1. zinc silicate phase II, Ti dopant on a Si site, 1 of 4 replaced: HSE06 calculated maximum bandgap in the neighbourhood of the Fermi energy 4.780 eV, calculated electronic gap between occupied and empty levels 4.780 eV; vs measured: undoped Zn2SiO4 (willemite, R-3): band gap 5.4 eV
2. Ga5AlNP5 (Pm): PBEsol calculated maximum bandgap in the neighbourhood of the Fermi energy 0.212 eV, calculated electronic gap between occupied and empty levels 0.212 eV